| compound | symmetry | system | measured | functional | remark | result |
|---|---|---|---|---|---|---|
| indium gallium zinc oxide | #10 | v_{O}-v_{Ga}, Ga and Zn ordered in rows, charge 0, spin 1/2, on the O site with 2 Ga and 2 Zn at a mean 1.99 Å, about C1 symmetry, nucleus: Ga with 5 O at 1.87 to 2.17 Å, 1.88 Å from the atom with the most spin | - | DD-PBE0 on HSE06 geometries | the isotropic part lacks core polarization | isotropic ⁶⁹Ga hyperfine coupling a -95.2 MHz; axial ⁶⁹Ga hyperfine coupling b (A∥ = a + 2b) -0.79 MHz |
| fluorinated alpha-Al2O3(0001), 10.2 F/nm² | - | reaction AlCl* + F* + SiCl4(g) → AlCl2* + SiFCl3(g) at a top Al atom (originally bonded to 3 F and 3 O), rebuilt surface structure, A_cell = 1.37 nm² | - | ωB97M-V//r2SCAN+rVV10 | not checked against measurements; a state may be metastable; the starting site has a lower form; the surface has many rebuilt forms, and lower ones may exist | reaction energy of the ligand's uptake -0.11 eV |
| gas-phase dissociative electron attachment e⁻ + allyl → CH2CHCH + H⁻ | - | parent molecule: allyl radical | - | CCSD(T)//ωB97X-D3(BJ) | not checked against measurements | thermochemical threshold energy at 0 K 3.94 eV |
| antiperovskite La3AlN | Pm-3m | - | a = 5.07 Å (cubic, nitrogen-deficient) | r2SCAN meta-GGA | without dispersion, so weakly bound layers or chains may lie too far apart | lattice constant a 5.101 Å |
| single H atom adsorbed on Rh(111) | - | - | - | GGA-PBEsol | not checked against measurements | adsorption energy from the free atom (negative if bound) -3.050 eV |
| fluorinated (111) facet of bixbyite In2O3 carrying 3.4 F per square nanometre | - | reaction In(acac)3* → In vacancy + In(acac)3(g) at a top In atom (originally bonded to 3 O and 3 F), lateral cell area of 1.78 nm² | - | rev-vdW-DF2//r2SCAN+rVV10 | not checked against measurements; a state may be metastable | desorption energy of the etch product 3.25 eV |
| α-cristobalite SiO2(101) with single silanols (one OH per surface Si) at 4.9 per nm² | - | reaction O-H* + SiMe2(NMe2)2 → O-SiMe2(NMe2)* + HNMe2 (first ligand exchange), 1.63 nm² slab cell | - | RPBE//r2SCAN+rVV10 | r2SCAN+rVV10 missed its lab check on barriers; a higher saddle may lie on the way; includes a rearrangement after desorption | overall barrier (largest rise from any state to a later one, desorption included) 0.89 eV |
| bare (001)-oriented monoclinic HfO2 surface | - | ordered monolayer of the thiol C2H6S (R-SH → RS* + H*, R = ethyl, H* on a surface anion) | - | r2SCAN+rVV10 on rev-vdW-DF2 geometries | not checked against measurements; a small difference, which magnifies errors | reaction energy per added molecule (on going from 2.53 to 3.79 per nm², negative if favourable) -1.3 eV |
| clean (0001) surface of ruthenium | - | Cl atom (in ClIn; bonded to In) of reacted InCl3 (split into ClIn (on Ru) and 2 × Cl (on Ru)), coverage = 0.99/nm2 | - | r2SCAN ΔSCF on r2SCAN+rVV10 geometries | not checked against measurements; other products may be lower | initial-state part of the Cl 2p3/2 shift (relative to Cl bonded to In in gaseous InCl3, after adding the adsorbate-free surface's work function) -0.74 eV |
| gaseous EtCp⁺ | - | triplet, cation of: ethylcyclopentadienyl radical | - | ωB97M-V//ωB97X-D3(BJ) | the singlet is spin-contaminated, so the true gap may differ much; a ground state's spin is unsure | electronic energy of the singlet relative to the triplet -0.08 eV |
| alpha-gallium mononitride | - | v_{N}-In_{Ga}, M_tot = 1 μ_B at q = +2, M_tot = 0 μ_B at q = +1 | - | r2SCAN meta-GGA | one charge would lose its carrier to a band; such values missed their lab check | effective phonon energy (charge +2, along the +2/+1 configuration coordinate) 18 meV; relaxation energy (charge +1, from the geometry of charge +2) 0.69 eV; Huang Rhys factor (charge +1, from the geometry of charge +2) 25; effective phonon energy (charge +1, along the +2/+1 configuration coordinate) 23 meV; emission width at 0 K (electron capture at charge +2) 0.38 eV |
| Sn3Zr5S | #193 | r2SCAN-optimized geometry | - | r2SCAN + SOC + Boltzmann transport with a constant mean free path | not checked against measurements | transverse orbital magnetoresistance Δρ/ρ (averaged over three axes, with field times mean free path at 100 T nm) 2.1 %; transverse orbital magnetoresistance Δρ/ρ (averaged over three axes, with field times mean free path at 1000 T nm) 52 %; longitudinal orbital magnetoresistance Δρ/ρ (averaged over three axes, with field times mean free path at 100 T nm) 1.0 %; longitudinal orbital magnetoresistance Δρ/ρ (averaged over three axes, with field times mean free path at 1000 T nm) 21 % |
| diamond cubic elemental silicon | #227 | H_{i} center, charge -1, C3v symmetry, local vibrational mode: the highest of 2, mainly a stretch of Si-H | - | r2SCAN meta-GGA | may depend on the cell's size and k-points; rough, as the stretch pulls hard on its neighbours | isotope shift of the harmonic wavenumber (D in place of the defect's H) -315.5 cm-1; harmonic H/D wavenumber ratio (D in place of the defect's H) 1.398 |
| a-InGaZnO (In:Ga:Zn = 2:1:1) | - | O atom (neighbours Zn at 1.96 Å (which has 4 O), Zn at 1.98 Å (4 O), In at 2.25 Å (5 O), In at 2.29 Å (6 O); 2.46 Å from the defect) at interstitial H (charge -1; as H on metal; nearest metals Zn at 1.6 Å, In at 2.1 Å, Ga at 2.7 Å, Zn at 2.8 Å and In at 3.2 Å) | - | r2SCAN ΔSCF | not checked against measurements; a learned potential made the glass; usually not the lowest form at this charge; without the cell's charged background, about 0.2 eV higher per unit of positive charge | core-level O 1s binding-energy shift (relative to its element's mean in the defect-free film) -0.34 eV |
| a-Al3Sc | - | quenched from the melt | - | r2SCAN on PBEsol geometries | a learned potential made the glass | rough share of the projected density of states at the Fermi level (on Al) 27 %; rough share of the projected density of states at the Fermi level (on Sc) 73 % |
| tin-doped Hf0.5Zr0.5O2, monoclinic P21/c polymorph, 6.25% cation-site doping | - | -2% biaxial strain relative to the polar phase's (001) plane, lowest-energy orientation for this phase, one Hf15Zr15Sn2O64 SQS cell | - | r2SCAN meta-GGA | not checked against measurements | shortest edge of the pseudocubic cell 4.946 Å; middle edge of the pseudocubic cell 5.170 Å; longest edge of the pseudocubic cell 5.380 Å |
| single Ti adatom on suspended graphene with one C vacancy, biaxially stretched by 6% | - | at the transition state for crossing the sheet | - | r2SCAN+rVV10 | - | distance from the sheet's mid-plane 0.00 Å; Bader charge of Ti 1.81 e; Hirshfeld moment of Ti 0.00 μB; net spin moment 0 μB; shortest Ti-C distance 1.87 Å; deformation energy of the sheet 0.52 eV |
| Σ33 (441)[1-10] symmetric tilt grain boundary in bcc Ta | - | - | - | r2SCAN + Landauer transport | this method missed its lab check; may depend on the cell's size | specific resistance 0.775 fΩ m²; mean electron reflection probability 57.0 %; Landauer conductance per area 0.7363 ×10¹⁵ S/m² |
| gas-phase dissociation Co(CO)2(NO)(CNMe) → Co(CO)(NO)(CNMe) + CO | - | CNMe: methyl isocyanide | - | r2SCAN-D4//ωB97X-D3(BJ) | not checked against measurements | bond dissociation energy at 0 K 1.90 eV |
| gas-phase dissociative electron attachment e⁻ + GaH(NEtMe) → GaH + NEtMe⁻ | - | - | - | ωB97M-V//ωB97X-D3(BJ) | not checked against measurements | thermochemical threshold energy at 0 K 0.94 eV |
| gas-phase reaction ScCp2(NCO) → ScCp2 + NCO | - | - | - | a collision-limit estimate on r2SCAN-D4//PBE0-D3(BJ) | not checked against measurements | log10 of an upper bound on the high-pressure rate constant in s⁻¹ (200 °C) -34.3; log10 of an upper bound on the high-pressure rate constant in s⁻¹ (300 °C) -25.0; log10 of an upper bound on the high-pressure rate constant in s⁻¹ (400 °C) -18.5 |
| a-InGaZnO (In:Ga:Zn = 3:1:1) | - | In atom (with a share of the trapped electrons; neighbours O at 2.16, 2.19, 2.29 and 2.33 Å; nearest metal In at 2.81 Å; 3.61 Å from the defect) at interstitial H (charge -1; as a hydroxyl; nearest metals In at 2.5 Å, Zn at 2.7 Å, In at 2.7 Å, In at 2.8 Å and In at 3.1 Å) | - | LAK on r2SCAN geometries | such values missed their lab check, which had only other elements; a learned potential made the glass; it may ionize in a larger cell; metals trap two of the electrons, and in HSE06 such forms are almost never as stable as charge +1; includes a lasting rearrangement of the glass | quadrupole coupling C_Q of ¹¹⁵In -194 MHz; field-gradient asymmetry η 0.79 |
| Pd2Si | P-62m | - | - | RPBE on rescaled r2SCAN geometries | not checked against measurements | bulk ballistic conductance per area at 300 K (along [0001]) 0.475 ×10¹⁵ S/m² |
| CaAuBi | F-43m | r2SCAN structure | - | r2SCAN meta-GGA | without dispersion, so weakly bound layers or chains may lie too far apart | ballistic conductance per area (across the (001) plane) 0.0804 ×10¹⁵ S/m²; ballistic conductance per area (across the (110) plane) 0.0791 ×10¹⁵ S/m²; ballistic conductance per area (across the (111) plane) 0.0754 ×10¹⁵ S/m² |